First-principles data

When barium manganese trioxide in P6₃mc is calculated with DFT-PBEsol, the electronic permittivity is 6.13. We ran PBE+D3 on dolomite calcium magnesium dicarbonate and found that its electronic permittivity is 2.78. We ran hybrid DFT (HSE06) on Cu₃CdTi₄O₁₂ in Im3̄ (based on the r²SCAN + U crystal structure) (remark: on the structure from r²SCAN+U) and found that its electronic permittivity is 6.00. As measured, CaWO4 (I41/a) has an electronic permittivity of 3.5 (single crystal, along c). We ran DFT-PBEsol on scheelite calcium wolframate and found that its electronic permittivity is 3.93.